DFT results

Within HSE, α-V$_{2}$Cu$_{3}$O$_{8}$ is found to have a calculated minimum vertical gap between the valence and conduction bands of 3.32 eV.
CaTeO$_{4}$ [Pbcn] (ion: Cu, by: interstitial, directions: 1) was studied in a learned potential (on structures that it relaxed and DFT didn't), where its MLIP migration barrier of interstitial Cu along the lowest-energy path equals 0.961 eV.
Within the study of adsorption in HSE06+D4 (starting from r²SCAN's structures), the (100) BiNiHf surface [Pmma] is found to have a HSE06+D4 adsorption energy of hydrogen of -1.17 eV.
Within r²SCAN, Zr8O2N3 [C2/m] is found to have a ΔE$_{f}$ of -1.74 eV per atom.
the (0001) Ga$_{7}$Li$_{3}$ surface [R$\bar{3}$m] was studied in r²SCAN, where its work function equals 4.27 eV.
the (10$\bar{1}$1) hR24-WB$_{3}$ surface was studied in r²SCAN, where its r2SCAN-calculated adsorption energy E$_{ads}$ for H$_{2}$O equals -0.45 eV.
the (011) GeTe$_{2}$O$_{6}$ surface [P2$_{1}$/c] was studied in r²SCAN+rVV10, where its CBM depth below vacuum (semi-local functional) equals 2.40 eV and its semilocal IP equals 6.80 eV.
Within r²SCAN, alpha-Ta2C [P-3m1] (species: O2) is found to have an energy released on O$_{2}$ uptake of 8.14 eV per molecule and a first-step O$_{2}$ uptake by mass of 7.1 %.
Nb$_{2}$La$_{5}$O$_{12}$ [C2/m] was studied in r²SCAN, where its crystallographic density D$_{x}$ equals 5.99 g cm⁻³, its decomposition energy (negative if stable) equals 13 meV per atom and its cohesive energy of the solid equals 7.03 eV per atom.
Within mBJ, ordered Sb$_{2}$Se$_{2.625}$S$_{0.375}$ [P$\bar{1}$] is found to have a calculated difference between the lowest direct gap and the fundamental band gap in mBJ of 0.09 eV.
PdTl [P63/mmc] was studied in r²SCAN, where its magnetization M equals 0.00 μ_B/atom.
the (101) Pd$_{3}$AgS$_{4}$ surface [P4$_{2}$/m] was studied in r²SCAN, where its work function equals 5.48 eV.